## Co in P63/mmc, No. 194, [1-210]-oriented step edge, as found on vicinal surfaces inclined toward (10-10), on the (10-11) face, one-layer step derived from non-reconstructed vicinal (40-43), 17.0 Å terraces capped by a narrowly spaced plane pair, energetically preferred edge termination at the PBEsol level, its lowest-coordination site being Co with 8 nearest neighbors
DFT (PBEsol) results
remark: such dipoles came out smaller than the few measured ones
electric dipole moment of one repeat length of step (positive for work function change ΔΦ < 0): 0.034 D